DFT results

Ca2AlTiSi2O9F (P-1) by DFT-r2SCAN -> energy of formation -3.38 eV/atom
Mg₄IrPtGe₂ (P6̄m2, no. 187) by DFT-r2SCAN -> energy of formation -0.58 eV/atom
Ca8Rh2Cu (Cm) by DFT-r2SCAN -> energy of formation -0.17 eV/atom
C₆H₁₂CuN₆O₁₀ (P1̄, no. 2) by r2SCAN+rVV10 -> energy of formation -0.53 eV/atom